DFT results

crystal  system  theory  remark  shortest bond from adsorbate O to surface Hf [Å]  shortest bond from adsorbate C to surface O [Å]  largest change in C-O bond length on adsorption [Å]  largest change in C-C bond length on adsorption [Å]  largest change in O-H bond length on adsorption [Å]
acetylacetone (enol) adsorbed on hydroxylated monoclinic HfO2(-111), with 2.3 terminal OH and 2.3 bridging OH per nm²  adsorbed as the whole molecule, 0.76 per square nanometre  r2SCAN+rVV10  at best metastable, as a reacted form is lower in r2SCAN+rVV10; a bond of the surface opens  2.09  1.40  0.169  0.137  -0.048